First-principles data

1. In3Al3Sb2As4 in P3m1, at 4 GPa: MS0 average volume per atom 26.3 A^3/atom